Compound & Symmetry & Case & Method & Remark & Defect formation energy [eV] \\
\hline
C7GeSi7Sn & Cm & neutral germanium-on-silicon antisite (site 5 of 7), 48-atom supercell, elemental reference states & SG4 & doubtful: it includes the strain energy of another functional's geometry & 1.0 \\
NiPt3 & P-6m2 & neutral missing nickel atom, 36-atom host supercell, Pt-rich regime & r2SCAN+rVV10 & doubtful: it includes the strain energy of another functional's geometry & 1.0 \\
P4Re3 & P-1 & neutral missing rhenium atom (6-fold site), 35-atom host supercell, Re-rich regime & r²SCAN & - & 1.9 \\
Cr2N6NbTi3 & P3m1 & neutral oxygen interstitial, 48-atom supercell, elemental reference states & r²SCAN & - & 2.3 \\
ordered PtS0.5Se0.5 & P-4m2 & neutral missing selenium atom, 32-atom supercell, elemental reference states & GGA-PBEsol & - & 3.6 \\
La2AsTe & P4/mmm & neutral Te interstitial, 32-atom cell, from the pure elements & r2SCAN+SOC & doubtful: it includes the strain energy of another functional's geometry & 1.1 \\
Heusler NbCo2Al & Fm-3m & neutral Nb-on-Co antisite, 32-atom cell, from the pure elements & PET-OMat-S (machine-learned potential) & - & 1.9 \\
Al3Zn2 & P-3m1 & neutral zinc-on-aluminum antisite (next to 6 Al and 6 Zn), 35-atom host supercell, Al-rich regime & HSE & doubtful: it includes the strain energy of another functional's geometry & -0.1 \\